Simulation summary

Task: estimate the DFT (r2SCAN) result for a calcium-on-magnesium substitution (Ca_Mg) (next to 4 Ir, 4 Li and 6 Mg) in Li2MgIr [#215] (1 out of 8).
Answer: unit-cell edge length a 6.202 angstrom, average distance from the dopant site to its 14 nearest neighbors 3.002 angstrom and ΔV_atom/V_atom 2.392 %

Q: What does DFT (r2SCAN) give for Ba3NbCr2O9 [#164]?
A: The unit-cell edge length a is 5.635 angstrom and the unit cell dimension c is 6.917 angstrom.

Q: What does DFT (r2SCAN) give for In4Ga3Te6Se [#2]?
A: The unit-cell edge length a is 4.292 angstrom, the b lattice parameter is 9.472 angstrom, the unit cell dimension c is 10.45 angstrom, the crystallographic density Dx is 6.545 g/cm³, the mean distance to the closest neighbouring atom is 2.961 angstrom and the shortest interatomic distance d_min is 2.924 angstrom.

Task: estimate the DFT (r2SCAN) result for a gold-on-tantalum substitution (Au_Ta) in ditantalum pentoxide [#65] (1 out of 8).
Answer: unit-cell edge length a 3.869 angstrom, b lattice parameter 12.95 angstrom, unit cell dimension c 3.844 angstrom, average distance from the dopant site to its 6 nearest neighbors 1.977 angstrom and ΔV_atom/V_atom -0.200 %

Q: What does DFT (r2SCAN) give for PdAuNiSn2 [#156]?
A: The unit-cell edge length a is 4.381 angstrom and the unit cell dimension c is 10.96 angstrom.

Q: What does DFT (r2SCAN) give for NaLi2LaP2 [#164]?
A: The unit-cell edge length a is 4.326 angstrom and the unit cell dimension c is 7.109 angstrom.

Task: estimate the r2SCAN+D3(BJ) result for ZrVSnSe6 [Cm].
Answer: unit-cell edge length a 13.76 angstrom, b lattice parameter 3.681 angstrom, unit cell dimension c 8.835 angstrom, crystallographic density Dx 5.636 g/cm³, mean distance to the closest neighbouring atom 2.594 angstrom and lattice parameter β (conventional cell) 104.7 deg

Task: estimate the DFT (r2SCAN) result for lead(II) titanate [#12].
Answer: unit-cell edge length a 10.13 angstrom, b lattice parameter 3.821 angstrom, unit cell dimension c 7.306 angstrom, crystallographic density Dx 7.204 g/cm³, mean distance to the closest neighbouring atom 1.959 angstrom and lattice parameter β (conventional cell) 98.77 deg
In experiments on PbTiO3 (P4mm), the density is 7.9 g/cm³ (single crystal).

Q: What does DFT (r2SCAN) give for an yttrium-on-tin substitution (Y_Sn) in L12 Pt3Sn [#221] (1 out of 8)?
A: The unit-cell edge length a is 4.034 angstrom, the average distance from the dopant site to its 12 nearest neighbors is 2.875 angstrom and the ΔV_atom/V_atom is 0.655 %.

Q: What does DFT (r2SCAN) give for a vanadium-on-niobium substitution (16-fold site) in Be3Nb [#166] (1 out of 12)?
A: The unit-cell edge length a is 4.540 angstrom, the unit cell dimension c is 20.96 angstrom, the average distance from the dopant site to its 16 nearest neighbors is 2.661 angstrom and the ΔV_atom/V_atom is -1.165 %.

Q: What does DFT (r2SCAN) give for a cobalt-on-vanadium substitution (Co_V) in A15 V3Pd (1 out of 24)?
A: The unit-cell edge length a is 4.767 angstrom, the average distance from the dopant site to its 14 nearest neighbors is 2.752 angstrom and the ΔV_atom/V_atom is -0.853 %.

Task: estimate the DFT (r2SCAN) result for a calcium-on-lutetium substitution (Ca_Lu) in Sr2LuBiO6 [#12] (1 out of 4).
Answer: unit-cell edge length a 10.21 angstrom, b lattice parameter 5.901 angstrom, unit cell dimension c 5.956 angstrom, average distance from the dopant site to its 6 nearest neighbors 2.263 angstrom and ΔV_atom/V_atom 0.639 %